| Formula | System | Theory | Remark | Result |
|---|---|---|---|---|
| c-Si | interstitial hafnium (Hf_i), charge 0, spin 1, about C3v symmetry, nucleus: Si with 4 Si at 2.33 to 2.48 Å and 1 Hf at 2.82 Å, 2.82 Å from the atom with the most spin, mean of 3 alike | DD-PBE0 on HSE06 geometries | the ground state is unsure; sensitive to the k-mesh; the isotropic part lacks core polarization | isotropic ²⁹Si hyperfine parameter A_iso 2.17 MHz; A_dip(²⁹Si) (A∥ = A_iso + 2A_dip) -1.91 MHz |
| reaction Ru(EtCp)(dmpd)* → Ru(cyclo[C(CHCH3)CHCHCHCH])(dmpd)* + H* on Ru(0001) precovered with 7.5 NH per nm² | 1.59 nm² cell, dmpd: 2,4-dimethylpentadienyl | rev-vdW-DF2 | this method missed its lab check on clean surfaces' barriers; it binds differently on the clean surface | coverage-induced shift of the transition-state energy from its clean-surface value, both relative to the gas phase 1.21 eV |